Simulation summary

MgScCH (space group P4/mmm)
functional: SevenNet-l3i5 (machine-learned potential)
lowest zone-center optical phonon frequency (negative if imaginary): -59.03 cm⁻¹

CaCO3 (space group Pnma), on the lattice of PbCO3
functional: HSE06@PBE
calculated min. direct gap: 6.143 eV